[PET-OMAD-S (machine-learned potential)] orthorhombic Zr-Ti-Nb-Ga compound ZrTiNbGa (Cmm2, #35): ω_max(Γ) of the simulation cell = 240.3 cm-1
[DFT-LDA] monoclinic germanium selenide (P21/m, #11), at the lattice parameters of SnSe: ω_max(Γ) of the simulation cell = 198.0 cm-1
[HISS] tetragonal WO3 (P4/ncc), -2% biaxial strain in the (001) plane: ω_max(Γ) of the simulation cell = 1150 cm-1, strain energy per atom = 5.037 meV per atom, mean biaxial stress (tension positive) = -3.528 GPa
[PET-OMat-S (machine-learned potential)] LaCo2BSi (I4mm): ω_max(Γ) of the simulation cell = 579.0 cm-1
[r2SCAN meta-GGA] rhombohedral GaAl3InCuO8 (R3m, #160): ω_max(Γ) of the simulation cell = 781.5 cm-1, E_mix (ref. CuInAl4O8 and CuInGa4O8, both F-43m) = 2.509 meV per atom
[r2SCAN+rVV10] monoclinic PbIn2GeTe2 (Cm, #8): ω_max(Γ) of the simulation cell = 228.4 cm-1, E_mix (ref. InGeTe and InPbTe, both R-3m) = -3.776 meV per atom
[r2SCAN meta-GGA] orthorhombic ordered Sn0.25Ge0.75O2 (Immm, #71): ω_max(Γ) of the simulation cell = 855.2 cm-1, E_mix (ref. GeO2 and SnO2, both P42/mnm) = 42.49 meV per atom
[r2SCAN meta-GGA] orthorhombic TaTlKCsSe4 (I222, #23): ω_max(Γ) of the simulation cell = 273.1 cm-1, E_mix (ref. K2TlTaSe4 and Cs2TlTaSe4, both I-42m) = 3.300 meV per atom
[DFT (PBEsol)] monoclinic ordered Si0.5Ge1.5C3 (Cm, #8): ω_max(Γ) of the simulation cell = 923.0 cm-1
[HSE06 hybrid DFT] monoclinic Zn3CdTeSe3 (Pm, #6): ω_max(Γ) of the simulation cell = 212.1 cm-1, E_mix (ref. CdZn3Se4 and CdZn3Te4, both Pmm2) = 15.20 meV per atom
[r2SCAN meta-GGA] Zn4HfSn3O12 (P-1): ω_max(Γ) of the simulation cell = 734.1 cm-1
[HSE06 hybrid DFT] orthorhombic TlCu2NbS4 (thallium copper niobium sulfide) (Ama2, #40): ω_max(Γ) of the simulation cell = 452.1 cm-1